compound & symmetry & functional & effective mass of electrons [m0] \\
\hline
ZnSeSC2O6F6 & R3 & r2SCAN+D3(BJ) & 1.16 \\